vdW-DF2 run on intermetallic Hf3ZrCo4Zn4 (No. 8) (remark: doubtful: it includes the strain energy of another functional's geometry) finished: E_mix (ref. ZrCoZn and HfCoZn, both Cmcm) = 0.125 meV atom⁻¹